the RPA on formation and cohesion (on PBEsol's orbitals) gives cubic SnAuLi2 (space group F-43m) (remark: from white Sn) a formation energy by the RPA of -0.54 eV per atom.
the RPA on formation and cohesion (on PBEsol's orbitals) predicts that orthorhombic CaSr2As2 (space group Cmc2_1) (remark: from grey As) has a formation energy by the RPA of -1.25 eV per atom.
the RPA on formation and cohesion (on PBEsol's orbitals) predicts that ScIr2Al (space group Fm-3m) has a formation energy by the RPA of -1.04 eV per atom.
the RPA on formation and cohesion (on PBEsol's orbitals) gives tetragonal LaLiSiO4 (space group I-4) a formation energy by the RPA of -3.15 eV per atom.
the RPA on formation and cohesion (on PBEsol's orbitals) predicts that cubic Cs2SeF6 (space group Fm-3m) has a formation energy by the RPA of -2.26 eV per atom and a cohesive energy by the RPA of 3.06 eV per atom.
the RPA on formation and cohesion (on PBEsol's orbitals) predicts that orthorhombic YB2C (space group Pbam) has a formation energy by the RPA of -0.63 eV per atom and a cohesive energy by the RPA of 6.13 eV per atom.
the RPA on formation and cohesion (on PBEsol's orbitals) gives orthorhombic Al3Rh2La (space group Cmcm) a formation energy by the RPA of -0.85 eV per atom.
the RPA on formation and cohesion (on PBEsol's orbitals) gives Ni2AlSi (space group P4/mmm) a formation energy by the RPA of -0.44 eV per atom.
the RPA on formation and cohesion (on PBEsol's orbitals) predicts that CrVO4-type AlPO4 has a formation energy by the RPA of -2.77 eV per atom and a cohesive energy by the RPA of 5.47 eV per atom. In experiments on AlPO4 (phase not stated), the formation enthalpy is -1733.8 kJ/mol (single crystal, 298 K).
the RPA on formation and cohesion (on PBEsol's orbitals) gives Li5Sn2 (space group R-3m) (remark: from white Sn) a formation energy by the RPA of -0.44 eV per atom. When Li5Sn2 (R-3m) is measured, the formation enthalpy is -282 kJ/mol (δ).
the RPA on formation and cohesion (on PBEsol's orbitals) gives Li8SnSi (space group P4/m) (remark: from white Sn) a formation energy by the RPA of -0.31 eV per atom.
the RPA on formation and cohesion (on PBEsol's orbitals) gives CuPN2 (space group I-42d) a formation energy by the RPA of -0.16 eV per atom and a cohesive energy by the RPA of 4.22 eV per atom.